{"formula": "CdZnNbVO7", "sg": "P1, no. 1", "xc": "PBE0", "remark": "doubtful: it includes the strain energy of another functional's geometry", "mixing enthalpy with respect to C2 CdZnV2O7 and C2 CdZnNb2O7 [meV/atom]": -10.31}